First-principles data

formula, functional, work of separation [J m⁻²], shortest distance across the interface [angstrom], dipole potential step across the interface [eV]
hexagonal BN(0001)/cubic CrN(100) junction, r²SCAN+rVV10, 0.620, 2.58, -0.858